formula	symmetry	method	electrons per atom (filled shells, Th 6d)	band centre from the Fermi level (filled shells, Th 6d) [eV]	electrons per atom (filled shells, Th 5f)	band centre from the Fermi level (filled shells, Th 5f) [eV]	electrons per atom (filled shells, Ni 3d)	band centre from the Fermi level (filled shells, Ni 3d) [eV]
ThNiPH	P4/nmm	DFT (r2SCAN)	2.7	-4.09	0.6	-2.71	8.9	-2.45